r²SCAN ΔSCF run on amorphous In-Ga-Zn-O (In:Ga:Zn = 1:2:1), In atom (neighbours O at 2.04, 2.06, 2.16, 2.33, 2.33 and 2.37 Å; nearest metal Ga at 3.16 Å), defect-free quenched configuration #8 (remark: not checked against measurements; a learned potential made the glass) finished: In 3d core-level shift (CLS) from the mean In binding energy in the pristine film = 0.07 eV
r²SCAN ΔSCF run on amorphous form of InGaZnO4, In atom (with a share of the trapped electrons; neighbours O at 2.14, 2.18, 2.30 and 2.32 Å; nearest metal Ga at 2.61 Å; 1.52 Å from the defect) at an O vacancy with one H 2.6 Å away (charge -1; as H on metal; the missing O was bonded to 1 In, 1 Ga and 1 Zn; the metals nearest to the vacant site are In at 1.5 Å, Ga at 1.6 Å, Ga at 2.6 Å, Ga at 3.5 Å and Ga at 3.6 Å) (remark: not checked against measurements; a learned potential made the glass; the structure isn't a minimum in HSE06; metals trap two of the electrons, and in HSE06 such forms are almost never as stable as charge +1; without the cell's charged background, about 0.2 eV higher per unit of positive charge) finished: In 3d core-level shift (CLS) from the mean In binding energy in the pristine film = -0.48 eV
HSE06 ΔSCF on r²SCAN geometries run on amorphous In-Ga-Zn-O (In:Ga:Zn = 2:1:1), nearest metal to an H on metal at an O vacancy holding two H (charge 0) (remark: not checked against measurements; a learned potential made the glass; some sites include a lasting rearrangement of the glass) finished: In 3d core-level shift (CLS) averaged over 8 In sites and referenced to the mean In binding energy in the defect-free film = 0.21 eV, lowest In 3d chemical shift from the mean indium binding energy in the defect-free film (8 sites where the atom is indium) = -0.14 eV